First-principles data

At the r2SCAN+rVV10 level, IrTi [Cmmm] shows a formation energy of -0.95 eV per atom.

At the LDA level, Cd2STe [Pmn2_1] (at 1.5 GPa) shows a calculated Eg of 0.34 eV.